OH-terminated α-Al2O3(0001) with 15.3 bridging OH nm⁻², band of the Mo-F stretch of F bonded to Mo (mixed with the bend of OH bonded to two Al; the lower in wavenumber of 2 such; one mode per cell) at the reacting site after the step O-H* + MoF6 → O-MoF5* + HF, supercell cross-section 1.4 nm² / DFT (PBEsol) (remark: not checked against measurements; the product may have lower forms; less sure, as it couples to atoms that were held) / integrated IR absorption intensity per cell, polarised along the surface normal: 9.3 km/mol
α-cristobalite SiO2(101) with 4.9 single silanols per nm², band of the C-C stretch of CH bonded to two C and Hf (the higher in wavenumber of 2 such; 2 modes per cell) at the reacting site after the step O-Hf(C5H5)(NMe2)2* → O-HfH(C5H5)(NMe2)* + MeN=CH2 (earlier: HfCp(NMe2)3 binds at O-H and loses NMe2 as HNMe2), 1.6 nm² cell / DFT (PBEsol) (remark: not checked against measurements; the product may have lower forms) / integrated IR absorption intensity per cell, polarised along the surface normal: 0.2 km/mol
β-Si3N4(0001) (NH2: 6.0 nm⁻², NH: 6.0 nm⁻²), band of the symmetric N-C stretch of CH3 bonded to N (mixed with the rock of CH3 bonded to N; one mode per cell) at the reacting site after the step N-H* + SiMe3(NMe2) → N-SiMe2(NMe2)* + CH4, supercell cross-section 1.5 nm² / r²SCAN+rVV10 (remark: not checked against measurements; the product may have lower forms) / integrated IR absorption intensity per cell, polarised along the surface normal: 9.5 km/mol
hydroxylated (-111)-oriented monoclinic HfO2 surface with 2.3 × 10¹⁴ terminal and 2.3 × 10¹⁴ bridging OH per cm², band of the bend of OH bonded to Hf (one mode per cell) at the reacting site before the step O-H* + WF6 → O-WF5* + HF, supercell cross-section 1.3 nm² / r²SCAN+rVV10 (remark: not checked against measurements) / integrated IR absorption intensity per cell, polarised along the surface normal: 23 km/mol
adsorbate-free Si(001)-(2x1), band of the antisymmetric B-H stretch of BH2 bonded to two Ge (one mode per cell) at the reacting site after the step BH3(g) → BH2* + H* (at the two atoms of one dimer (bare Ge and bare Ge)), supercell cross-section 2.4 nm² / DFT (PBEsol) (remark: not checked against measurements; the product may have lower forms; rough, from few k-points) / infrared band strength per cell, summed over the two in-plane axes: 20 km/mol
Ge(100)-(2×1)-H phase with all dimers doubly occupied as H–Ge–Ge–H, band of the Ge-H stretch of GeH bonded to three Ge (one mode per cell) at the reacting site before the step Ge-H* + SiMe3(NMe2) → Ge-NMe2* + SiHMe3, supercell cross-section 1.3 nm² / rev-vdW-DF2 (remark: not checked against measurements) / integrated IR absorption intensity per cell, polarised along the surface normal: 24 km/mol